First-principles data

We ran DFT (r2SCAN) on an O atom (bonded to 2 In and 2 Zn; to 1 In and 2 Zn without the defect; 2.72 Å from the defect) at interstitial H (charge -1; as H on metal; nearest metals Zn at 1.7 Å, Zn at 1.7 Å, In at 3.2 Å, In at 3.2 Å and Zn at 3.5 Å) in amorphous indium gallium zinc oxide with an atomic ratio of In:Ga:Zn = 2:1:2 (remark: such values missed their lab check; a learned potential made the glass; usually not the lowest form at this charge) and found that its C_Q (e²qQ/h) of ¹⁷O is -1.98 MHz and its electric field gradient asymmetry parameter is 0.87.
We ran r²SCAN with a full core hole on an O atom (neighbours Ga at 1.93 Å (which has 4 O), In at 2.22 Å (6 O), Zn at 2.22 Å (4 O), In at 2.34 Å (6 O); 3.91 Å from the defect) at an O vacancy (charge +2; the missing O was bonded to 1 In and 2 Ga; nearest metals In at 1.9 Å, Ga at 2.5 Å, Ga at 2.6 Å, Ga at 3.0 Å and Ga at 3.3 Å) in amorphous In-Ga-Zn oxide (In:Ga:Zn = 2:3:1) (remark: such values missed their lab check; a learned potential made the glass) and found that its change in oxygen K-edge X-ray absorption onset energy from that of the same atom without the defect is 0.96 eV and its centre-of-gravity shift of the O K-edge absorption spectrum with respect to the same atom in the defect-free cell is -0.41 eV.
We ran binary-encounter-Bethe (BEB) theory on G0W0 levels//ωB97X-D3(BJ) on gaseous SiMe2(CF3) (name: dimethyl(trifluoromethyl)silicon) (remark: not checked against measurements) and found that its total electron-impact ionization cross section at 70 eV is 13.9 Å², its total electron-impact ionization cross section at 100 eV is 14.0 Å², its total electron-impact ionization cross section at 200 eV is 11.8 Å², its total electron-impact ionization cross section at 500 eV is 7.26 Å² and its total electron-impact ionization cross section at 1000 eV is 4.49 Å².
We ran HISS on a lanthanum–carbon defect pair (La_Hf–C_O) in monoclinic HfO2 (space group P2_1/c, monoclinic) (on the O site with 4 Hf neighbours at a mean 2.20 Å, net spin 1 μB at charge 0 and 0 μB at charge -1) (remark: the host also self-traps holes; such values missed their lab check) and found that its emission FWHM at 0 K for hole capture in charge state -1 is 0.54 eV.
We ran DFT (r2SCAN) on Al on Si's site next to a vacancy of O in HfSiO4 (space group I41/amd) (charge +1) (remark: such values missed their lab check, which had only other elements; the frozen core may make Hf's shifts 10 to 20% too large) and found that its initial-state Hf 4f BE shift vs. pristine bulk (one atom, 2.8 Å from defect center) is 0.34 eV, its initial-state Hf 4f BE shift vs. pristine bulk (one atom, 3.3 Å from defect center) is 0.07 eV and its initial-state Hf 4f BE shift vs. pristine bulk (one atom, 3.5 Å from defect center) is 0.59 eV.
When a Ta atom (bonded to 1 C at 1.82 Å and 5 N at 2.14 to 2.67 Å; bonded to the added C; 0.3 Å outside the electrode's outer plane) at C on O's site (2.1 Å into the amorphous Al2O3 from the electrode's outer plane) in a stack of amorphous Al2O3 between TaN(001) electrodes with 4.8 more O per nm² is calculated with LAK ΔSCF on r²SCAN geometries (remark: atoms' shifts narrowly missed their lab check; one small model of the interface; the stack has a lower, rebuilt form), the EB(Ta 4f, with defect) − EB(Ta 4f, same atom without defect) is -1.41 eV.
When SiH3N(CH3)2 adsorbed on Si-terminated C54-TiSi2(111) precovered with 8.8 Br per nm² (1.36 nm² cell) is calculated with rev-vdW-DF2 (remark: the surface itself rearranges; an adsorbed state may be short-lived; it may split as it lands; the layer has a lower arrangement that the search missed; may include a further rebuilding of the surface; the layer is metastable), the q_Bader(ads) is 0.01 e, the Δφ on adsorption is -0.16 eV and the upper end of the adsorbate's harmonic vibrational spectrum is 2997 cm⁻¹.
We ran LAK on r²SCAN geometries on Si3Ge (P-4m2) with a substitutional B concentration of 3.8×10²⁰/cm³ (1.04% of Si lattice sites) (ordered alloy, periodic array of neutral dopants, site beside 4 Si, at the undoped r2SCAN lattice, site symmetry -42m, no spin-orbit coupling) (remark: the same calculation in HSE06 missed its lab check; another form is close in energy, and other methods may prefer it) and found that its calculated band gap change of the undoped host at the same hole concentration in a jellium background is 0.007 eV, its optical effective mass for the same hole doping modelled by a uniform neutralising background instead of dopants is 0.340 m_0 and its bare plasma frequency ωp of the pristine host at equal hole density in a uniform neutralising background is 1.24 eV.
We ran r²SCAN+rVV10 on ZrO2 in the tetragonal P42/nmc phase (clamped to the polar phase's (101) plane at 0% biaxial strain, in its own lowest orientation) and found that its average bond distance of Zr to its bonded neighbors is 2.153 Å and its average bond distance of O to its bonded neighbors is 2.153 Å.
When the second intermediate in the aqueous cleavage of the Si-N bond of Si(CH3)(NH2)2-NHSiH3 (a cluster model of SiCN) by HF2⁻ with NH4⁺ (3 further explicit waters, etchant at 1 mol/L, its parts already together, associative path; at this point: adduct) is calculated with ωB97M-V/SMD//B3LYP-D4, the Wiberg bond index of the Si–N bond to the leaving group is 0.82, the q_IAO(central Si) is 1.72 e, the charge of the departing N atom in the intrinsic atomic orbital basis is -1.16 e and the Si-F Wiberg bond order (new bond) is 0.47.
We ran r²SCAN molecular dynamics on the recoil ejection of MoF3S from the surface of monolayer of MoS2, then modified (added F: 2.9 per nm²) (kick along the outward normal to the group MoF3S as a whole, which has 1 Mo-S bond to the surface and whose Mo lies 1.57 Å below the highest atom, 1.40 nm² cell at 0 K, one trajectory after a recoil of 2.295 eV) and found that its peak restoring force on the MoF3S group is 1.94 eV/Å, its vertical displacement of MoF3S at maximum force is 0.620 Å, its polar ejection angle θ of MoF3S at the moment of escape is 22 deg, its E∥ of MoF3S as it clears the surface is 0.03 eV, its rotational and vibrational kinetic energy of MoF3S on leaving the surface is 0.04 eV and its slab kinetic energy as MoF3S clears the surface is 0.55 eV.
When a Zn atom (neighbours O at 1.97, 1.99 and 1.99 Å; nearest metal Ga at 2.89 Å; 1.75 Å from the defect) at an O vacancy with one H 2.5 Å away (charge 0; as H on metal; the missing O was bonded to 1 Ga and 2 Zn; the metals nearest to the vacant site are Ga at 1.7 Å, Zn at 1.8 Å, Zn at 2.2 Å, Ga at 3.5 Å and Zn at 3.6 Å) in amorphous InGaZnO4 of low density (5.24 g/cm³) is calculated with LAK on r²SCAN geometries (remark: a learned potential made the glass; this form is never the stable one in HSE06), the local s spin magnetization inside the PAW sphere is 0.064 electrons, the p-projected spin density integrated over the atomic PAW sphere is 0.053 electrons and the d-projected spin population within the atomic PAW sphere is 0.002 electrons.
We ran DFT (r2SCAN) on an H atom (neighbours Zn at 1.60 Å (which has 3 O), In at 2.02 Å (4 O), Zn at 2.09 Å (4 O); nearest O at 2.44 and 2.44 Å) at an O vacancy with one H 2.3 Å away (charge -1; as H on metal; the missing O was bonded to 1 In and 3 Zn; the metals nearest to the vacant site are In at 1.5 Å, Zn at 1.7 Å, Zn at 1.9 Å, Zn at 2.4 Å and Zn at 3.4 Å) in amorphous indium zinc oxide with an atomic In:Zn ratio of 1:1 (remark: such values missed their lab check, which had only other elements; a learned potential made the glass; it may ionize in a larger cell; metals trap two of the electrons, and in HSE06 such forms are almost never as stable as charge +1) and found that its ²H quadrupolar coupling constant (C_Q) is 0.070 MHz and its electric field gradient asymmetry parameter is 0.21.
We ran r²SCAN+rVV10//rev-vdW-DF2 on the reaction Al(CH3)3* → Al(CH3)2* + CH3* on Al-terminated RuAl(100) precovered with 1.9 PF3 per nm² (1.07 nm² cell) (remark: the same calculation in rev-vdW-DF2 missed its lab check on clean surfaces' barriers) and found that its reverse activation barrier from the separately adsorbed products is 0.36 eV, its apparent activation barrier, referenced to the gas-phase reactant is -1.10 eV and its change in transition-state energy from the clean surface, with both energies relative to the gas is -0.52 eV.
We ran rev-vdW-DF2 on the band of the symmetric C-H stretch of CH3 bonded to O (one mode per cell) at the reacting site before the step OMe* + H* → MeOH (earlier: MeOH dissociates at a bond to H) on bare rhodium (111) substrate (1.0 nm² cell) (remark: not checked against measurements) and found that its IR intensity per cell with the field normal to the surface is 20 km/mol.
We ran optB86b-vdW on r²SCAN geometries on V on Cu's site in CuAl2 (space group I4/mcm) (rich limits set by the pure elements or spontaneous vacancies, ignoring other compounds) (remark: not checked against measurements) and found that its V impurity formation energy in the Cu-rich limit, referenced to bulk V is 1.14 eV and its V impurity formation energy in the Al-rich limit, referenced to bulk V is 0.66 eV.
When the formation of C* and O* from surface-bound CO on the (110) facet of Mo with preadsorbed F at an areal density of 10.7 nm⁻² (1.12 nm² cell) is calculated with harmonic transition-state theory on r²SCAN+rVV10//rev-vdW-DF2 (remark: the same calculation in rev-vdW-DF2 missed its lab check on clean surfaces' barriers; the layer has a lower arrangement that the search missed; any barrier to entering the layer is left out), the log10(reaction probability per collision from the gas) at 300 °C, site blocking by the layer ignored is 0.0.
We ran hybrid DFT (HSE06) on a beryllium–beryllium defect pair (Be_C–Be_C) in diamond (C) (charge +1, spin 1/2, about Cs symmetry, nucleus: C with 3 C at 1.51 to 1.52 Å and 1 Be at 1.80 Å, with the most spin) and found that its ¹³C hyperfine tensor eigenvalue with the smallest absolute value is 54.2 MHz, its middle principal component of the carbon-13 HFC tensor (ordered by magnitude) is 55.2 MHz, its largest-magnitude principal value of the ¹³C hyperfine tensor is 166 MHz and its core spin-polarisation contribution to the ¹³C Fermi contact term is -41.7 MHz.
When Ga at the Cu(111)/TaN(0001) coincidence interface with Ta-terminated WC-type TaN (one solute atom per 0.66 nm², matched at 4:3 surface cells, rotated by 30°, TaN strained by -0.6% and -0.6%) is calculated with DFT (r2SCAN) (remark: not checked against measurements; an idealized interface, with no sites tried inside the TaN; the host has moments that may be an artifact; the conductor would break within itself first), the solute free-surface segregation energy, Cu fracture surface vs bulk Cu substitutional site (negative if favourable) is -0.48 eV.
We ran DD-PBE0 on HSE06 geometries on substitutional vanadium on the magnesium site in MgO (space group Fm-3m, cubic) (charge +1, spin 1, about D4h symmetry, nucleus: V with 6 O at 2.02 to 2.08 Å, part of the defect and with the most spin) (remark: not checked against measurements) and found that its ⁵¹V nuclear quadrupole coupling constant (NQCC) is 8.85 MHz.
When the conversion of aqueous [Y(C3H3O4)(H2O)7]²⁺ to [Y(C3H2O4)(H2O)5]⁺ and H⁺ accompanied by loss of 2 H2O molecules (ligand, in any protonation state: malonate) is calculated with PBE0-D3(BJ)/SMD//B3LYP-D4 with 12 explicit outer waters (remark: the same calculation in ωB97M-V/SMD missed its lab check; the method's mean absolute error on like measurements is 2.2 log units), the acid dissociation exponent at 25 °C is -2.5.
When the etch step (*O)2SiF2 + HF(g) → (*O)SiF3 + *OH (HF breaking the Si-O back bond, with a neighbouring group of the surface as the proton's relay) on amorphous SiO2 with 4.1 OH per nm² (at a site where one Si atom starts bonded to F at 1.58, F at 1.58, O at 1.59, O at 1.61 Å, 1.45 nm² cell) is calculated with rev-vdW-DF2//r²SCAN+rVV10 (remark: not checked against measurements; one patch of a glass that a learned potential made; one site of one small amorphous model; the surface is metastable, as it has a lower form), the ΔE_rxn (separated reactants → product) is -0.31 eV and the ΔE (separated reactants → product, best site) is -0.55 eV.
We ran LAK on r²SCAN geometries on an O atom (bonded to 3 In and 1 Ga; 3.62 Å from the defect) at an O vacancy with one H 3.3 Å away (charge -1; as H on metal; the missing O was bonded to 2 Ga and 1 Zn; the metals nearest to the vacant site are Ga at 1.6 Å, In at 2.0 Å, Ga at 2.2 Å, Zn at 3.3 Å and In at 3.7 Å) in amorphous indium gallium zinc oxide with an atomic ratio of In:Ga:Zn = 10:1:1 (remark: such values missed their lab check; a learned potential made the glass; it may ionize in a larger cell; metals trap two of the electrons, and in HSE06 such forms are almost never as stable as charge +1; includes a lasting rearrangement of the glass) and found that its C_Q (e²qQ/h) of ¹⁷O is 1.90 MHz.
When the reaction Al(CH3)F2* → AlF2* + CH3* on Al-terminated NiAl(100) is calculated with harmonic transition-state theory on RPBE//rev-vdW-DF2, the log10 kf(200 °C) in s⁻¹ is 5.6, the log10 kf(300 °C) in s⁻¹ is 6.8, the log10 kf(400 °C) in s⁻¹ is 7.6, the log10 of the reverse rate coefficient in s⁻¹ per surface site at 300 °C, for unit coverages of the reacting species is 7.0 and the log₁₀ of the surface reaction probability per collision from the gas phase at 300 °C is 0.0.